First-principles data

r²SCAN predicts that the Ga4As3P(110) surface in P-43m (outermost layer Ga2AsP, subsurface Ga2As2, from the bulk band edges) has an ionization energy of 5.2 eV.
HSE06 predicts that Ti migration by the vacancy mechanism in YOF in R-3m (rhombohedral, on Y's site, paired with a vacancy of Y, charge -2) (remark: In r2SCAN the search met a form with two or more host atoms on other elements' sites, 2.3 eV under the path's top; The lowest form's or the saddle's largest moves, in the smaller cell and then in HSE06, add up to over 0.8 Å, so HSE06's value is less sure) has a migration barrier within the (0 0 1) plane of 3.25 eV.
r2SCAN+rVV10 predicts that BaIrSi in P4/nmm has a lattice strain on going from bulk to free-standing monolayer of 0.0 %, an interlayer d-spacing of the bulk of 9.80 Å and a closest atomic contact between neighboring layers of 4.98 Å.
r²SCAN gives a random alloy of Sc0.5Mg0.5Ni2Sn in Fm-3m an average volume per atom of 15 A^3/atom.
HSE06 gives the Al_Si defect in Ag2ZnSiS4 in Pmn2_1 an acceptor ionization energy (0/1-) of 0.23 eV and a transition level ε(0/1-) measured down from the CBM of 2.31 eV.
r²SCAN gives the LiRhIn2(110) surface in Fm-3m (outermost layer LiRhIn2, subsurface LiRhIn2) a scalar surface stress ½ Tr f (positive if tensile) of 1.6 N/m.
r2SCAN+rVV10 with HSE06 band edges predicts that Ge on Cd's site in Cd2Ge2As3P in C2 (in the growth that favours it most) (remark: further charges may be stable) has a defect formation energy ΔHD,q (q = +2, EF = EV) of 0.28 eV, a defect formation energy ΔHD,q (q = +1, EF = EV) of 0.82 eV and a defect formation energy ΔHD,q (q = 0, EF = EV) of 1.50 eV.
r2SCAN with HSE06 band edges gives the Sm_Cd defect in CdGa4As4Se in R3m (in the growth that favours it most) a defect formation energy E^f for a mid-gap Fermi level of 1.44 eV.